Relaxed structures from a DFT study of these cases, among others:
- the reaction Cd(OCH3)* + F* + CH3OH(g) → Cd(OCH3)2* + HF(g) at a top Cd atom (originally bonded to 7 F) on CdF2(111)
- the reaction Cd(OCH3)2* → Cd vacancy + Cd(OCH3)2(g) at a top Cd atom (originally bonded to 7 F) on CdF2(111)
- the reaction Cd* + 2 F* → Cd vacancy + CdF2(g) at a top Cd atom (originally bonded to 7 F) on CdF2(111)
- the reaction Cd* + 2 F* + 2 CH3OH(g) → Cd vacancy + Cd(OCH3)2(g) + 2 HF(g) at a top Cd atom (originally bonded to 7 F) on CdF2(111)
- the etch reaction CdF2(s) + 2 CH3OH(g) → Cd(OCH3)2(g) + 2 HF(g) of bulk CdF2 (Fm-3m)
- the reaction Cd(OCH3)* + F* + Si(CH3)3(OCH3)(g) → Cd(OCH3)2* + SiF(CH3)3(g) at a top Cd atom (originally bonded to 7 F) on CdF2(111)
- the reaction Cd* + 2 F* + 2 Si(CH3)3(OCH3)(g) → Cd vacancy + Cd(OCH3)2(g) + 2 SiF(CH3)3(g) at a top Cd atom (originally bonded to 7 F) on CdF2(111)
- a top Cd atom (originally bonded to 7 F) carrying 1 OCH3 (the surface has 1 F fewer) on CdF2(111)

They can include metastable forms and reference structures, such as a clean host or a free molecule. Learned potentials proposed many of the starting structures, and made any amorphous part.

A slab (2 C, 36 Cd, 70 F, 6 H and 2 O atoms), relaxed in r2SCAN+rVV10 with the first 24 atoms held:
116
Lattice="13.1402 0 0 6.5701 11.3798 0 0 0 27.5" pbc="T T F"
F 0 -0.001 6.001
F 6.57 0 6.001
F 3.285 1.897 6.001
F 9.856 1.896 6
F 6.569 3.794 6.001
F 13.14 3.795 6.001
F 3.284 5.689 6.001
F 9.854 5.689 6.001
F 6.571 7.588 6.001
F 13.14 7.586 6.001
F 9.855 9.484 6
F 16.425 9.484 6.001
Cd 2.191 0 6.79
Cd 8.761 0 6.79
Cd 5.476 1.897 6.79
Cd 12.045 1.897 6.79
Cd 2.19 3.793 6.79
Cd 8.761 3.793 6.791
Cd 5.476 5.689 6.791
Cd 12.046 5.69 6.79
Cd 8.76 7.586 6.79
Cd 15.331 7.586 6.79
Cd 5.476 9.483 6.79
Cd 12.046 9.483 6.789
F 4.379 0.003 7.567
F 1.093 1.893 7.564
F 7.667 1.898 7.568
F 4.38 3.796 7.565
F 10.952 3.792 7.568
F 7.668 5.69 7.57
F 14.234 5.69 7.564
F 4.38 7.583 7.563
F 10.951 7.587 7.567
F 7.668 9.482 7.57
F 14.234 9.486 7.564
F 17.519 11.378 7.568
F 8.759 0.002 9.12
F 5.473 1.906 9.115
F 12.041 1.89 9.117
F 2.189 3.79 9.111
F 8.768 3.794 9.121
F 5.481 5.691 9.116
F 12.042 5.689 9.117
F 8.769 7.585 9.122
F 15.329 7.589 9.111
F 5.474 9.475 9.113
F 12.04 9.489 9.115
F 8.76 11.377 9.12
Cd 4.376 0.007 9.895
Cd 1.09 1.891 9.885
Cd 7.666 1.901 9.894
Cd 4.38 3.801 9.891
Cd 10.955 3.79 9.898
Cd 7.672 5.69 9.896
Cd 14.235 5.69 9.882
Cd 4.38 7.58 9.89
Cd 10.955 7.589 9.898
Cd 7.667 9.478 9.894
Cd 14.23 9.489 9.884
Cd 17.517 11.372 9.894
F 6.558 0.016 10.665
F 3.283 1.905 10.668
F 9.86 1.894 10.68
F 6.578 3.797 10.67
F 13.14 3.786 10.664
F 9.864 5.69 10.684
F 16.422 5.69 10.667
F 6.578 7.584 10.669
F 13.14 7.593 10.662
F 9.86 9.485 10.681
F 16.424 9.475 10.667
F 6.56 11.363 10.666
F 4.368 0.022 12.232
F 1.081 1.872 12.194
F 7.668 1.902 12.223
F 4.385 3.814 12.209
F 10.972 3.787 12.234
F 7.671 5.69 12.228
F 14.229 5.69 12.184
F 4.386 7.565 12.208
F 10.972 7.591 12.235
F 7.668 9.478 12.225
F 14.221 9.508 12.192
F 17.508 11.358 12.23
Cd 6.564 0.015 12.992
Cd 3.271 1.919 12.99
Cd 9.859 1.889 13.002
Cd 6.572 3.801 12.995
Cd 13.161 3.785 12.993
Cd 9.873 5.69 13.003
Cd 16.401 5.69 13.016
Cd 6.572 7.579 12.994
Cd 13.161 7.594 12.994
Cd 9.859 9.491 13.003
Cd 16.41 9.46 12.988
Cd 6.563 11.364 12.992
F 2.178 0 13.803
F 8.747 0.001 13.801
F 5.478 1.918 13.796
F 12.046 1.872 13.799
F 8.772 3.794 13.786
F 5.483 5.69 13.819
F 12.061 5.688 13.812
F 8.773 7.586 13.787
F 5.476 9.462 13.795
F 12.047 9.507 13.8
O 15.316 3.774 13.92
O 15.316 7.607 13.919
C 2.17 3.695 15.348
C 15.317 7.691 15.347
H 1.732 2.748 15.685
H 3.189 3.761 15.747
H 16.34 7.672 15.738
H 14.841 8.62 15.683
H 14.72 4.51 15.784
H 14.767 6.853 15.79

A slab (2 C, 36 Cd, 70 F, 6 H and 2 O atoms), relaxed in r2SCAN+rVV10 with the first 24 atoms held:
116
Lattice="13.1402 0 0 6.5701 11.3798 0 0 0 27.5" pbc="T T F"
F 0 -0.001 6.001
F 6.57 0 6.001
F 3.285 1.897 6.001
F 9.856 1.896 6
F 6.569 3.794 6.001
F 13.14 3.795 6.001
F 3.284 5.689 6.001
F 9.854 5.689 6.001
F 6.571 7.588 6.001
F 13.14 7.586 6.001
F 9.855 9.484 6
F 16.425 9.484 6.001
Cd 2.191 0 6.79
Cd 8.761 0 6.79
Cd 5.476 1.897 6.79
Cd 12.045 1.897 6.79
Cd 2.19 3.793 6.79
Cd 8.761 3.793 6.791
Cd 5.476 5.689 6.791
Cd 12.046 5.69 6.79
Cd 8.76 7.586 6.79
Cd 15.331 7.586 6.79
Cd 5.476 9.483 6.79
Cd 12.046 9.483 6.789
F 4.379 0.002 7.568
F 1.094 1.893 7.564
F 7.668 1.898 7.568
F 4.38 3.796 7.565
F 10.951 3.792 7.568
F 7.668 5.69 7.569
F 14.234 5.69 7.563
F 4.381 7.584 7.563
F 10.951 7.587 7.567
F 7.668 9.482 7.569
F 14.234 9.486 7.564
F 17.518 11.377 7.568
F 8.759 0.003 9.12
F 5.474 1.905 9.114
F 12.041 1.889 9.115
F 2.188 3.79 9.11
F 8.768 3.794 9.121
F 5.481 5.69 9.116
F 12.042 5.69 9.116
F 8.768 7.585 9.121
F 15.329 7.589 9.11
F 5.475 9.475 9.113
F 12.041 9.489 9.115
F 8.759 11.378 9.12
Cd 4.377 0.008 9.896
Cd 7.667 1.901 9.895
Cd 14.231 1.891 9.885
Cd 4.38 3.8 9.89
Cd 10.955 3.79 9.899
Cd 7.672 5.69 9.896
Cd 14.233 5.689 9.88
Cd 4.38 7.58 9.89
Cd 10.955 7.589 9.898
Cd 7.667 9.479 9.895
Cd 14.231 9.489 9.884
Cd 17.517 11.372 9.896
F 6.559 0.016 10.666
F 3.284 1.906 10.668
F 9.86 1.894 10.68
F 6.578 3.796 10.67
F 13.139 3.785 10.662
F 9.864 5.689 10.683
F 16.42 5.69 10.663
F 6.577 7.584 10.67
F 13.14 7.593 10.662
F 9.86 9.485 10.679
F 16.426 9.474 10.668
F 19.699 11.364 10.667
F 4.367 0.022 12.23
F 1.082 1.874 12.194
F 7.669 1.901 12.224
F 4.384 3.817 12.208
F 10.972 3.788 12.235
F 7.673 5.69 12.226
F 14.226 5.686 12.181
F 4.384 7.563 12.209
F 10.971 7.592 12.234
F 7.669 9.478 12.224
F 14.224 9.507 12.192
F 17.507 11.358 12.232
Cd 6.564 0.015 12.993
Cd 3.27 1.92 12.992
Cd 9.859 1.889 13.003
Cd 6.572 3.803 12.995
Cd 13.159 3.785 12.995
Cd 9.874 5.69 13.003
Cd 16.399 5.691 13.007
Cd 6.572 7.578 12.996
Cd 13.161 7.596 12.993
Cd 9.859 9.491 13.002
Cd 16.411 9.458 12.994
Cd 6.564 11.365 12.993
F 2.176 0 13.802
F 8.747 -0.001 13.805
F 5.477 1.92 13.795
F 12.047 1.872 13.8
F 8.772 3.794 13.787
F 5.486 5.69 13.819
F 12.06 5.691 13.813
F 8.773 7.586 13.787
F 5.476 9.46 13.796
F 12.046 9.509 13.797
O 15.318 3.776 13.921
O 15.311 7.6 13.917
C 2.185 3.721 15.35
C 15.315 7.656 15.347
H 1.735 2.788 15.707
H 3.208 3.777 15.739
H 16.323 7.476 15.741
H 14.979 8.636 15.703
H 14.754 4.553 15.777
H 14.646 6.899 15.771

A molecule (2 C, 1 Cd, 6 H and 2 O atoms), relaxed in r2SCAN+rVV10:
11
pbc="F F F"
Cd 0.525 0.313 0.104
O 1.158 0.091 -1.741
C 1.052 -1.157 -2.392
H 0.014 -1.499 -2.5
H 1.465 -1.042 -3.4
H 1.62 -1.952 -1.892
O 0.085 0.649 1.987
C -1.211 1.062 2.361
H -1.988 0.332 2.097
H -1.224 1.174 3.45
H -1.495 2.029 1.927
